DFT results

compound & space group & method & result \\
\hline
V3ReOs2Be2 & C2 & PBE & magnetic moment 0.00 Bohr magnetons per atom \\
rhombohedral TiCuS$_2$ & R3m, no. 160 & r2SCAN+rVV10 & density ρ 4.51 g cm⁻³; energy relative to the most stable decomposition products 74 meV atom⁻¹; E$_{coh}$ 4.93 eV atom⁻¹; Fermi-level density of states 0.51 per eV per atom \\